{"compound": "ordered Hf₀.₅Zr₀.₅O₂", "space_group": "No. 166", "method": "optB88-vdW", "mean atomic volume [Å³ per atom]": 10.9}
{"compound": "Co₂PCl", "space_group": "No. 160", "system": "at 4 GPa", "method": "DFT-LDA", "mean atomic volume [Å³ per atom]": 14.1}
{"compound": "WCrO6", "space_group": "P4/mmm", "system": "-2% biaxial strain in the (001) plane", "method": "DFT (PBE)", "magnetic moment [μ_B/atom]": 0.02}
{"compound": "ScAlB4", "space_group": "Pmmm", "method": "PET-OMat-S (machine-learned potential)", "mean atomic volume [Å³ per atom]": 9.2}
{"compound": "LaAl₂GaO₆", "space_group": "No. 146", "system": "cell parameters taken from InAl₂GaO₆", "method": "DFT (PBEsol)", "mean nearest-neighbour (NN) spacing [Å]": 1.926, "average distance from the La site to its 6 nearest neighbors [Å]": 2.469}
{"compound": "Mn₆IrNiN₂", "space_group": "No. 123", "method": "MACE-MPA-0 (machine-learned potential)", "isotropic shear modulus μ (Hill approximation) [GPa]": 98.04, "E_VRH [GPa]": 230.3, "c11 [GPa]": 238.3, "c12 [GPa]": 62.34, "c13 [GPa]": 57.45, "c33 [GPa]": 231.3}
{"compound": "ordered Mg₀.₈Zn₀.₂Se", "space_group": "No. 12", "method": "MACE-MPA-0 (machine-learned potential)", "mean atomic volume [Å³ per atom]": 20.5}
{"compound": "BeIn₂P₂S", "space_group": "No. 187", "method": "SevenNet-0 (machine-learned potential)", "mean atomic volume [Å³ per atom]": 23.1}